Simulation summary

With r2SCAN, we obtain for Mo substitution for Al at the (112)[1-10] symmetric tilt GB in CuAl2 (θ phase) (0.83 nm² per solute atom) (remark: not checked against measurements; the fracture surfaces are metastable) a change in ideal work of separation per segregant atom, Rice-Wang thermodynamic model, segregant at its most favourable site on either fracture surface (negative if embrittling) of 0.25 eV, a W_sep(segregated) − W_sep(clean), solute at the lowest-energy site on either fracture surface of 0.05 J/m^2 and a surface segregation energy from a substitutional site in bulk CuAl2, solute at its most stable site on either fracture surface (negative if bound) of -0.49 eV. With r2SCAN ΔSCF on HSE06 geometries, we obtain for an O atom (bonded to 1 Si at 1.64 Å, 1 Zr at 2.18 Å and 1 Hf at 2.27 Å; 2.9 Å from the defect's centre; 0.1 Å into the orthorhombic Hf0.5Zr0.5O2 from the interface) at an O vacancy with added Cl (charge -1; 0.1 Å into the amorphous SiO2 from the interface) in a stack of orthorhombic Hf0.5Zr0.5O2(100) film on an amorphous SiO2 substrate (remark: atoms' shifts narrowly missed their lab check; one small model of the interface; the alloy is an ordered stand-in; includes a wider rearrangement of the stack; atoms move off their sites) a ΔBE (O 1s, same atom, with defect minus without) of -2.18 eV. Calculations on an In atom (with a share of the trapped electrons; neighbours O at 2.23, 2.31 and 2.32 Å; nearest metal Zn at 3.07 Å; 4.09 Å from the defect) at interstitial H (charge -1; as a hydroxyl; nearest metals Zn at 2.3 Å, In at 2.5 Å, Zn at 2.6 Å, In at 2.8 Å and In at 2.8 Å) in a-In–Ga–Zn–O with cation ratio In:Ga:Zn = 2:1:3 with LAK on r2SCAN geometries (remark: such values missed their lab check, which had only other elements; a learned potential made the glass; it may ionize in a larger cell; metals trap two of the electrons, and in HSE06 such forms are almost never as stable as charge +1) yield a C_Q (e²qQ/h) of ¹¹⁵In of 145 MHz and an electric field gradient asymmetry parameter of 0.68. Calculations on the gas-phase abstraction Ru(MeCp)2 + H → Ru(cyclo[C(CH2)CHCHCHCH])(MeCp) + H2 with ωB97X-D3(BJ) yield an entropy of reaction at 298 K and 1 bar of 24.4 J/(mol K) and a zero-point energy correction to the reaction enthalpy of -10.1 kJ/mol. With HISS, we obtain for As_N-N_i in wurtzite GaN (P6_3mc, #186) (net spin moment: 1 μB for charge 0, 0 μB for charge -1) (remark: the pair isn't bound at some charges) a ΔQ (0/-1) of 2.44 amu^½ Å and a max. atomic displacement, 0/-1 of 0.21 Å. Calculations on W_Hf-V_O in ordered Hf0.5Zr0.5O2 (Pc, #7) (polar orthorhombic phase, Hf and Zr in alternate (001) planes, charge 0, spin 1, on the O site with 2 Hf and 2 Zr at a mean 2.19 Å, about C1 symmetry, nucleus: Hf with 6 O at 2.01 to 2.22 Å, 3.52 Å from the atom with the most spin) with PBEsol on HSE06 geometries yield a Voronoi atomic spin population ρ of -0.002 electrons. With harmonic transition-state theory on RPBE//rev-vdW-DF2, we obtain for the reaction Ni(Me-amd)2* + H* → Ni(Me-amd)* + HMe-amd* on Al/Ni-terminated NiAl(110) precovered with 11.0 H per nm² (1.64 nm² cell, HMe-amd: N,N'-dimethylacetamidine, Me-amd: N,N'-dimethylacetamidinate) (remark: the barrier may be far too high, as the path may not begin at the reactant's lowest pose; the surface itself rearranges; the layer rearranges into a higher form than its reference, and a lower one may exist; the path's real top is probably higher; the barrier may be too low, as DFT didn't follow the whole path; a lower path may have been missed; only an estimate, as no saddle converged; may be too fast, as any rise to the separated fragments isn't counted) a log10 k_fwd (s⁻¹ per site, unit coverages) at 200 °C of -9.2, a log10 k_fwd (s⁻¹ per site, unit coverages) at 300 °C of -5.2 and a log10 k_fwd (s⁻¹ per site, unit coverages) at 400 °C of -2.4. With r2SCAN+rVV10//rev-vdW-DF2, we obtain for RuCl4* → RuCl3* + Cl* on Ru(0001) precovered with 11.8 H/nm² (surface cell area 1.02 nm²) (remark: the same calculation in rev-vdW-DF2 missed its lab check on clean surfaces' barriers; may be bound too weakly, as this method favours another spin) a transition-state energy relative to the adsorbed reactant of 0.41 eV, a transition-state energy referenced to the vapour-phase reactant of -4.04 eV and an E_TS(covered) − E_TS(clean), both relative to the gas phase of 2.40 eV. With RPBE//rev-vdW-DF2, we obtain for the reaction Hf(N(CH3)2)4(g) + SiH3N(CH3)2(g) → HfSi(s) + HN(CH3)2(g) + 4 CH3NCH2(g) + 3 H2(g) (remark: this method missed its lab check, putting depositions too far uphill) a reaction energy without zero-point or thermal corrections of 4.24 eV, a reaction free energy ΔG(T = 200 °C, p_i = 1 bar for each gas) of -0.22 eV, a reaction free energy ΔG(T = 300 °C, p_i = 1 bar for each gas) of -1.02 eV and a reaction free energy ΔG(T = 400 °C, p_i = 1 bar for each gas) of -1.82 eV. With PBEsol, we obtain for silver grain-boundary diffusion along the CSL Σ5 (210)[001] symmetric tilt boundary in face-centred cubic iridium (remark: the same calculation in r2SCAN missed its lab check) an activation enthalpy of diffusion in the [001] direction, including any defect formation enthalpy of 3.45 eV, an activation enthalpy of diffusion in the [1-20] direction, including any defect formation enthalpy of 3.56 eV, an activation energy difference relative to bulk diffusion, along the easiest direction of -0.96 eV and an activation enthalpy of s·δ·D_gb relative to volume diffusion, lowest-energy direction of -1.94 eV. Calculations on the point defect Hg_Al in α-Al2O3 (charge +2, spin 1/2, about C1 symmetry, nucleus: O with 3 Al at 1.87 to 2.04 Å and 1 Hg at 2.18 Å, with the most spin) with HSE06 yield a ¹⁷O A_iso of -41.4 MHz, an electron–nuclear dipolar coupling constant T for ¹⁷O (A∥ = A_iso + 2T) of -55.5 MHz, an oxygen-17 quadrupole coupling constant (QCC) of -5.40 MHz, an asymmetry parameter η of 0.55, a Voronoi atomic spin population ρ of 0.321 electrons and an atomic s spin population ρ_s (PAW sphere) of 0.007 electrons. With TASK, we obtain for S on Si's site near the interface of SiO2 on Si0.75Ge0.25(001) strained to Si (at a depth of 3.9 Å in the Si0.75Ge0.25 from interface 1) (remark: one site in one model; the same calculation in HSE06 missed its lab check) a +1/0 CTL relative to the Si0.75Ge0.25 VBM of 0.33 eV. With r2SCAN, we obtain for F impurity at the Σ5 (310)[001] symmetric tilt grain boundary in face-centered cubic Au (0.54 nm² per solute atom) (remark: not checked against measurements) a solute segregation energy at the as-cleaved fracture surface, no redistribution to more stable sites, relative to a substitutional site in bulk Au (negative means attraction to the surface) of -0.48 eV. With B3LYP-D4/C-PCM, we obtain for the aqueous cleavage of the Ga-O bond of Ga(OH)2(H2O)-OZn(OH)(H2O)2 (a cluster model of an oxide of In, Ga, Zn or Sn, such as IGZO or ITO) by HF with H3O⁺ (3 further explicit waters, etchant at 1 mol/L, its parts already together, a path on which the metal first binds the new group) (remark: this method missed its lab check; the metal has fewer neighbors than in many solids, so may react far more easily than its film; the metal may hold too few waters; ωB97M-V's barriers on metals are below measured ones; forms with a further bridge, which can be much lower, were left out) a ΔG at 25 °C from the lower to the upper of the two points defining the ωB97M-V barrier of 50.6 kJ/mol. With r2SCAN on HSE06 geometries, we obtain for N on O's site next to a vacancy of Y in cubic Y2O3 (Ia-3) (charge +1, spin 1/2, on the Y site with 6 O at a mean 2.28 Å, about C1 symmetry, nucleus: Y with 6 O at 2.21 to 2.43 Å and 1 N at 2.87 Å, 2.87 Å from the atom with the most spin) a Voronoi atomic spin population ρ of 0.008 electrons. With r2SCAN, we obtain for B_Si-V_Si in zincblende Si0.5Ge0.5 (F-43m, #216) (ordered alloy, total magnetic moment 1 μB for q = 0 and 2 μB for q = -1) (remark: the spin is unsure; such values missed their lab check) a PL FWHM (0 K, electron capture, initial charge 0) of 0.07 eV. With r2SCAN, we obtain for an O vacancy near the interface of orthorhombic HfO2(100) on amorphous SiO2 (1.9 Å into the amorphous SiO2 from interface 1, total charge 0, reaction: Si-Si + H2O → Si-OH + H-Si) (remark: one path at one site in one model; the bonds that change differ from those named; not checked against measurements) a formation energy of the initial state from the neutral site and gas-phase H2O of -0.78 eV, an apparent activation energy relative to the separated neutral site and gas-phase H2O of 1.40 eV and an E_FS − E(site⁰) − E(H2O, gas) of -0.31 eV. With DD-r2SCAN, we obtain for the point defect In_P in zincblende InP (F-43m, #216) (net spin moment: 3 μB for charge +1, 2 μB for charge 0) (remark: such values missed their lab check) a vertical emission energy for radiative electron capture at charge state +1 of 0.51 eV, a vertical defect-to-conduction-band transition energy, initial charge 0 of 1.03 eV, a vertical optical emission energy, defect to valence band, charge 0 before capture of 0.45 eV and a Franck-Condon photoionization energy for hole release from charge +1 of 0.97 eV. Calculations on CH3CH(CH2)NCHCNC(CH3)CH3 on the Co/Si-terminated (110) surface of CoSi2 with optB88-vdW//rev-vdW-DF2 (remark: the same calculation in rev-vdW-DF2 missed its lab check) yield an energy of formation from CH4(g), NH3(g) and H2(g) of 6.65 eV. Calculations on the band of the symmetric C-H stretch of CH3 bonded to Si (3 modes per cell) at the reacting site before the step O-H* + HfCl4 → O-HfCl3* + HCl on (101) face of α-cristobalite SiO2 bearing 2.4 –OSi(CH3)3 and 2.4 –OH groups per square nanometer (cell area 1.6 nm²) with rev-vdW-DF2 (remark: such values missed their lab check in r2SCAN+rVV10; one of several forms of this termination) yield an ω_harm (intensity-weighted mean) of 2937 cm^-1. With r2SCAN+rVV10//rev-vdW-DF2, we obtain for the surface reaction CH3NCH2_ads → CH3NCH_ads + H_ads on single-crystal Ni(111) (remark: not checked against measurements) a surface reaction energy ΔE, each adsorbate in its own cell of -0.46 eV. With transition-state theory on r2SCAN+rVV10, we obtain for the reaction La-O + CH3OH → La-OCH3 + H-O of one molecule with one La-O bond in glassy LaAlO3 (at a representative 2.68 Å La–O bond, with the attacked La coordinated by 6 O, and the leaving O by 1 Al and 3 La at 92°, 100° and 141° to that bond) (remark: not checked against measurements; a learned potential made the glass; other bonds change too; the attacked bond doesn't fully break; no tunnelling or back reaction) a log10 of the frequency factor in s⁻¹ at 25 °C, zero-point term included of 15.5, a log10 of the frequency factor in s⁻¹ at 400 °C, zero-point term included of 14.3 and a log10 of the frequency factor in s⁻¹ at 900 °C, zero-point term included of 14.0. Calculations on an F atom (in FS; bonded to S) of reacted SF4 (split into FS (on Si) and 3 × F (on Si)) on bare Si(100) slab with p(2×2) dimer buckling (θ = 0.85 nm⁻²) with HSE06 ΔSCF on r2SCAN+rVV10 geometries (remark: not checked against measurements; other products may be lower; less sure, as electrons probably drifted into a level that the hole pulls down) yield a F 1s core-electron binding-energy shift relative to molecular SF4 in the gas phase, F bound to S, mean over 4 atoms of -4.05 eV. Calculations on the etch step (*Ge)3GeCl + HCl(g) → (*Ge)2GeCl2 + *GeH (HCl breaking the Ge-Ge back bond) on H/Ge(111) at a coverage of one H on every top-layer Ge atom (1.25 nm² surface cell) with transition-state theory on r2SCAN+rVV10 (remark: this method missed its lab check on barriers) yield a log₁₀ of the barrier-crossing rate (s⁻¹ per free site) from the gas phase at 25 °C and 1 Torr of -27.2, a log₁₀ of the barrier-crossing rate (s⁻¹ per free site) from the gas phase at 250 °C and 1 Torr of -14.2, a log₁₀ of the barrier-crossing rate (s⁻¹ per free site) from the gas phase at 600 °C and 1 Torr of -7.2, a log₁₀ of the surface reaction rate constant k (s⁻¹) from the adsorbed state at 25 °C of -21.3 and a log₁₀ of the surface reaction rate constant k (s⁻¹) from the adsorbed state at 250 °C of -7.0. Calculations on an O vacancy holding one H (charge 0; as H on metal; the missing O was bonded to 3 Ga; nearest metals Ga at 1.6 Å, Ga at 1.9 Å, Ga at 2.3 Å, In at 3.3 Å and In at 3.7 Å) in a-In-Ga-O (cation ratio In:Ga = 1:2) with HSE06 on r2SCAN geometries (remark: not checked against measurements; a learned potential made the glass; it may ionize in a larger cell; this form is never the stable one in HSE06) yield a square root of the second central moment of the full EPR spectrum due to In, Ga and H hyperfine interactions of 82.1 mT, a standard deviation of the full EPR spectrum due to In, Ga and H hyperfine splittings excluding the largest-contributing nucleus of 33.2 mT and a normalized participation ratio of the spin density (~180-atom cell) of 0.038. Calculations on Zn 4-atom cluster supported on TiN(111) with a complete NH layer occupying the next layer of N sites (adsorbed without reacting with the surface) with PBEsol (remark: the same calculation in r2SCAN+rVV10 missed its lab check; an idealized termination) yield a ΔE(upright or heaped − flat-lying) of -0.77 eV. Calculations on an In atom (bonded to 5 O; 3.39 Å from the defect) at an O vacancy holding two H (charge 0; as two H on metals; the missing O was bonded to 3 In and 1 Ga; nearest metals Ga at 2.1 Å, In at 2.2 Å, In at 2.2 Å, In at 2.3 Å and In at 3.6 Å) in amorphous In-Ga oxide (In:Ga = 3:1) with r2SCAN (remark: not checked against measurements; a learned potential made the glass; with the core hole its sign may differ) yield an initial-state contribution to the In 1s binding energy shift from the average over In atoms in the defect-free film of -0.41 eV and an initial-state In 1s core-level binding energy shift relative to the same atom in the defect-free structure of -0.04 eV. Calculations on a Ga atom (bonded to 4 O; to 5 O without the defect; 3.83 Å from the defect) at an O vacancy (charge +2; the missing O was bonded to 1 In, 1 Ga and 1 Zn; nearest metals Zn at 1.7 Å, Ga at 1.9 Å, In at 2.3 Å, Ga at 3.5 Å and Ga at 3.8 Å) in amorphous In-Ga-Zn oxide (In:Ga:Zn = 2:3:1) with r2SCAN (remark: not checked against measurements; a learned potential made the glass; without the cell's charged background, about 0.2 eV higher per unit of positive charge; with the core hole its sign may differ) yield an initial-state contribution to the Ga 1s binding energy shift from the average over Ga atoms in the defect-free film of 0.44 eV and an initial-state Ga 1s core-level binding energy shift relative to the same atom in the defect-free structure of 0.55 eV. Calculations on Ga vacancy near the interface of coherently strained Al0.5Ga0.5N on GaN(0001) (6.2 Å into the GaN from interface 1 (Ga-face (0001) GaN against Al0.5Ga0.5N), site bonded to 4 N) with HSE06 (remark: one site in one model; this method missed its lab check) yield an isotropic 14N hyperfine splitting constant of the atom bearing the most spin density, in the -2 charge state of 38.3 MHz. With transition-state theory on rev-vdW-DF2//r2SCAN+rVV10, we obtain for the reaction I* + H* → HI(g) (recombinative desorption) at the two atoms of one dimer (Ge-I and Sn-H) on otherwise hydrogen-covered germanium (001)-(2×1) surface (2.56 nm² surface cell) (remark: r2SCAN+rVV10 missed its lab check on barriers; the products lie above the transition state) a decadic logarithm of the kinetic constant for passing over the barrier, k in s⁻¹, at 300 °C of 2.4, a decadic logarithm of the kinetic constant for passing over the barrier, k in s⁻¹, at 400 °C of 4.1 and a decadic logarithm of the kinetic constant for passing over the barrier, k in s⁻¹, at 500 °C of 5.3. With r2SCAN, we obtain for Si-substituted InAlP2 (P-4m2, 6.25% of Al atoms replaced, dopant density 6.8×10²⁰ cm⁻³) (ordered alloy, neutral dopants in a periodic supercell, undoped r2SCAN lattice parameters, -42m site symmetry) (remark: not checked against measurements) an average first-shell distance around silicon of 2.307 Å, a displacement Δr of Si relative to the host lattice site of 0.00 Å and an average bond length of the replaced host atom before doping of 2.389 Å. Calculations on Hf0.5Zr0.5O2:(Ba,Nb) in the polar Pca2₁ phase, on 6.25% and 12.5% of cation sites respectively (zero stress, single Hf13Zr13Nb4Ba2O64 SQS, homogeneous polarization switching via Pbcm, O ions crossing the cation planes) with r2SCAN (remark: not checked against measurements) yield a polarization reversal barrier of 89.9 meV per formula unit, an energy difference between the reversed and initial states at fixed dopant positions of 2.1 meV per formula unit and a ½ΔP on switching, c-axis component of 66.2 μC cm⁻².